Computed values

WTiIr2O8 (Cmm2, orthorhombic), biaxial ε∥ = +1%, (100) plane / r2SCAN / cell length a: 6.600 Å / b-axis length: 6.788 Å / c lattice constant: 5.975 Å / density: 9.233 g cm⁻³ / mean NN distance: 1.935 Å / minimum distance from O to its nearest neighbors: 1.867 Å
Ti4Mn3Pd (P4/mmm), +1.6% uniaxial strain along [110] / r2SCAN (remark: doubtful) / cell length a: 4.335 Å / c lattice constant: 6.047 Å / density: 6.763 g cm⁻³ / mean NN distance: 2.619 Å / minimum distance from Mn to its nearest neighbors: 2.595 Å / longest Mn bond length in the first coordination shell: 2.692 Å
FeCo2Ni2Pt (Cm) / r2SCAN / cell length a: 10.82 Å / b-axis length: 3.621 Å / c lattice constant: 7.197 Å / density: 11.45 g cm⁻³ / mean NN distance: 2.496 Å / interaxial angle β in the conventional cell: 90.00 deg
Cd3Be5S4Se4 (P3m1, trigonal), under an applied pressure of 8 GPa / HSE06 / cell length a: 3.615 Å / c lattice constant: 25.09 Å / density: 4.833 g cm⁻³ / mean NN distance: 2.195 Å / minimum distance from Be to its nearest neighbors: 2.014 Å / longest Be bond length in the first coordination shell: 2.203 Å
BaLa2MgS5 (I4/mcm, tetragonal), -1% [110] uniaxial strain / r2SCAN / cell length a: 7.990 Å / c lattice constant: 14.00 Å / density: 4.457 g cm⁻³ / mean NN distance: 2.649 Å / minimum distance from Ba to its nearest neighbors: 3.425 Å / longest Ba bond length in the first coordination shell: 3.500 Å
In3Ga2AsSb4 (R3m, rhombohedral) / r2SCAN / cell length a: 4.455 Å / c lattice constant: 54.67 Å / density: 5.546 g cm⁻³ / mean NN distance: 2.668 Å / minimum distance from As to its nearest neighbors: 2.463 Å / longest As bond length in the first coordination shell: 2.700 Å
NbMo6 (R-3m), -1.2% biaxial strain in the (0001) plane / r2SCAN / cell length a: 4.433 Å / c lattice constant: 19.48 Å / density: 10.05 g cm⁻³ / mean NN distance: 2.715 Å / minimum distance from Nb to its nearest neighbors: 2.730 Å / longest Nb bond length in the first coordination shell: 2.802 Å
Sc2Co9Ga (P4/mmm, tetragonal) / r2SCAN / cell length a: 3.685 Å / c lattice constant: 10.95 Å / density: 7.705 g cm⁻³ / mean NN distance: 2.551 Å
CuInSnTeSe3 (P1, triclinic), +1.2% [010] uniaxial strain / HSE06 / cell length a: 5.915 Å / b-axis length: 5.784 Å / c lattice constant: 7.059 Å / density: 5.479 g cm⁻³ / mean NN distance: 2.529 Å / minimum distance from Cu to its nearest neighbors: 2.474 Å
MoW3S8 (Imm2, orthorhombic) / r2SCAN+D3(BJ) / cell length a: 3.169 Å / b-axis length: 24.75 Å / c lattice constant: 5.490 Å / density: 6.973 g cm⁻³ / mean NN distance: 2.402 Å / minimum distance from W to its nearest neighbors: 2.397 Å
Zr8W (I4/mmm), +1% biaxial strain in the (001) plane / r2SCAN / cell length a: 10.95 Å / c lattice constant: 3.365 Å / density: 7.527 g cm⁻³ / mean NN distance: 2.974 Å / minimum distance from Zr to its nearest neighbors: 2.886 Å / longest Zr bond length in the first coordination shell: 3.818 Å
SrIrIn (Pnma) / PBEsol / cell length a: 7.535 Å / b-axis length: 4.442 Å / c lattice constant: 8.290 Å / density: 9.448 g cm⁻³ / mean NN distance: 2.883 Å